DFT results

At the r2SCAN meta-GGA level, a (100)-oriented surface of YRh$_{2}$GaSi (#129) (6.1 Å film) shows an electron work function of 4.1 eV.
At the rev-vdW-DF2 level, the (100) surface of Mg2ZnN2 (C2/m) (4.6 Å film) shows an electron work function of 4.2 eV.
According to HSE06 hybrid DFT, the CePd2Si2(100) surface (I4/mmm, no. 139) (slab thickness = 4.1 Å) (remark: doubtful) has an electron work function of 4.1 eV.
According to r2SCAN+rVV10, a (110)-oriented surface of V$_{2}$WFe (#225) (4.2 Å film) (remark: doubtful: a missing or small moment may come from starting with too little spin, or none) has an electron work function of 4.6 eV.
At the HSE06 hybrid DFT level, a (110)-oriented surface of V$_{2}$FeGa (#40) (9.3 Å film) shows an electron work function of 4.3 eV.
At the DFT-LDA level, the (10-11) surface of In2Au2Sn (P-3m1) (10.1 Å film) shows an electron work function of 4.6 eV.
At the r2SCAN+SOC level, the (010) surface of HfTiSi (Pnma) (5.5 Å film) shows an electron work function of 3.5 eV.
According to r2SCAN+rVV10, a (100)-oriented surface of Fr$_{2}$WOCl$_{5}$ (#107) (3.6 Å film) has an electron work function of 4.2 eV.